Simulation summary

CuYP2S6 monolayer, CuInP2S6 structure type, antipolar stripe order, every second row of cells reversed, lattice of the polar phase / r²SCAN (remark: not checked against measurements) / energy relative to the polar form: -80.7 meV per 10-atom cell